(001)-oriented monoclinic HfO2 after surface hydroxylation (7.6 × 10¹⁴ OH/cm² in bridging sites), F atom (bonded to Hf of the surface; accepting an H bond from O) of reacted F2 (split into 2 × F (on Hf)), surface concentration Γ = 0.95 nm⁻² / HSE06 ΔSCF on r2SCAN+rVV10 geometries (remark: not checked against measurements; other products may be lower) / F 1s binding energy shift relative to F bonded to F in gas-phase F2 -7.50 eV
(101) face of alpha-cristobalite SiO2 carrying 4.9 hydroxyls per square nanometre as single silanols, F atom (bonded to Si of the surface) of reacted ClF3 (split into ClF2HO (with OH from the slab, with no bond to the surface) and F (on Si)), surface concentration Γ = 0.61 nm⁻² / PBEsol ΔSCF on r2SCAN+rVV10 geometries (remark: not checked against measurements; other products may be lower) / F 1s chemical shift referenced to gas-phase ClF3, mean of 3 F bonded to Cl -0.75 eV